We ran DFT (r2SCAN) on NbInS2 in P-6m2 and found that its colour CIELAB (L*) is 68, its colour CIELAB (a*) is 3, its colour CIELAB (b*) is -4 and its colour CIELAB (C*) is 5.

We ran DFT (r2SCAN) on Rh6V7 in R-3m and found that its field gradient Vzz (Rh) is 5.20 ×10²¹ V/m² and its field gradient's asymmetry (Rh) is 0.60.

We ran DFT (r2SCAN) on IrNi4La2Ge3 in P-4m2 and found that its nearest neighbours (Ni–Ge) is 2.40 Å, its nearest neighbours (Ni–Ir) is 2.45 Å and its nearest neighbours (La–Ni) is 3.16 Å.

We ran DFT (r2SCAN) on ordered Zr0.5Ti0.5In in P4/mmm and found that its volume is 21 Å³/atom.

We ran r2SCAN + spin-orbit coupling on H2BOF3·H2O in P21/c and found that its r2SCAN gap with the coupling is 8.21 eV.

We ran DFT (r2SCAN) on Au6HfSc in Pmm2 and found that its computed band gap is 0.0 eV.

When C34H38N4O2 in P-1 is calculated with r2SCAN+rVV10, the mean electron effective mass is 7.00 m_e.

When Na3PaNb2N6 in C2/m is calculated with hybrid DFT (HSE06), the computed band gap is 2.2 eV.